Task: estimate the HSE12 result for Ba2PbO4 in Pbam.
Answer: softest optical mode frequency at q = 0 (negative if unstable) 57.05 cm-1

Q: What does r²SCAN give for HgCd4SSe4 in R3m?
A: The softest optical mode frequency at q = 0 (negative if unstable) is 19.17 cm-1.

Task: estimate the r²SCAN result for Zr4InGa in C2/m, #12.
Answer: softest optical mode frequency at q = 0 (negative if unstable) 63.30 cm-1

Task: estimate the PBEsol result for Sc4TiVNi6 in C2/m, #12.
Answer: softest optical mode frequency at q = 0 (negative if unstable) 31.33 cm-1

Q: What does r²SCAN give for MgZrTeO6 in P312, #149 (+2% isotropic strain within the (11-20) plane)?
A: The softest optical mode frequency at q = 0 (negative if unstable) is 58.84 cm-1.

Q: What does EAM (force field) give for TiTaWMo in Pm, #6?
A: The softest optical mode frequency at q = 0 (negative if unstable) is 94.25 cm-1.

Task: estimate the PET-OMAD-S+D3(BJ) (machine-learned potential) result for W4S3Se5 in P3m1, #156 (-2.4% isotropic strain within the (0001) plane).
Answer: softest optical mode frequency at q = 0 (negative if unstable) 21.08 cm-1

Task: estimate the r²SCAN result for alpha-cristobalite SiO2 in P41212 (+0.5% biaxial strain in the (001) plane).
Answer: softest optical mode frequency at q = 0 (negative if unstable) 52.68 cm-1

Q: What does PET-OMAD-S (machine-learned potential) give for Au4AgIn in C2/m, #12 (uniaxial [001] strain of +1.6%)?
A: The softest optical mode frequency at q = 0 (negative if unstable) is 50.57 cm-1.

Task: estimate the SevenNet-l3i5 (machine-learned potential) result for Sr2FeO2Cl2 in I4/mmm, #139.
Answer: softest optical mode frequency at q = 0 (negative if unstable) 68.68 cm-1

Q: What does LDA give for Ge2SSeTe2 in Imm2, #44?
A: The softest optical mode frequency at q = 0 (negative if unstable) is 44.34 cm-1.

Task: estimate the PET-OMat-S (machine-learned potential) result for Ga2AlBAs4 in P-42m, #111.
Answer: softest optical mode frequency at q = 0 (negative if unstable) 76.85 cm-1